Simulation summary

[ωB97M-V/SMD//B3LYP-D4 with no outer waters] aqueous species Sb(C2H3O2)(OH)3⁻, seesaw, singlet, ligand bound by 1 carboxyl O; ligand, in any protonation state: acetate: Wiberg bond index (WBI) for Sb–O(carboxyl) = 0.20, lowest Wiberg index between antimony and a hydroxo ligand = 0.62, largest Wiberg index between antimony and any coordinated OH⁻ = 0.71